Computed values

r2SCAN predicts that trigonal Pt<sub>5</sub>NiRh<sub>4</sub> (space group P3m1, No. 156) (in the unit cell of Rh<sub>4</sub>NiCu<sub>5</sub>) has a density of states N(E) averaged over approximately E<sub>F</sub> ± 0.2 eV of 1.356 states/eV per atom, an electron spin polarization in an energy window around E<sub>F</sub> of -2.52 % and a largest atomic spin magnetic moment of 0.954 Bohr magnetons.
When Pd3Co (phase not stated) at ambient pressure is measured, the ordered moment is 1.92 μB (for Co, neutron diffraction). HSE06 gives rhombohedral Pd<sub>3</sub>Co (space group R-3m, No. 166) (at 15 GPa) a density of states N(E) averaged over approximately E<sub>F</sub> ± 0.2 eV of 0.383 states/eV per atom, an electron spin polarization in an energy window around E<sub>F</sub> of -36.23 % and a largest atomic spin magnetic moment of 2.293 Bohr magnetons.
BEEF-vdW gives monoclinic Hf<sub>4</sub>Te<sub>5</sub>S (space group C2/m, No. 12) a density of states N(E) averaged over approximately E<sub>F</sub> ± 0.2 eV of 0.332 states/eV per atom.
PBEsol predicts that CoNiSi2 (space group P21) (+1.8% shear strain between [010] and [001]) has a density of states N(E) averaged over approximately E<sub>F</sub> ± 0.2 eV of 0.407 states/eV per atom, a strain energy per atom of 1.116 meV/atom and a shearing stress (τ) of 1.822 GPa.